Within r2SCAN+rVV10//rev-vdW-DF2, the reaction Al(CH3CH(CH2)CH3)3* → Al(CH3CH(CH2)CH3)2* + CH3CH(CH2)CH3* on Al/Ni-terminated NiAl(110) precovered with 3.0 (Cp) per nm² (1.64 nm² cell) (remark: the same calculation in rev-vdW-DF2 missed its lab check on clean surfaces' barriers; the barrier may be too high, as the path starts above the reactants' lowest state; the saddle has no imaginary mode on a rigid slab) is found to have a saddle-point energy with respect to the gaseous reactant of 0.68 eV.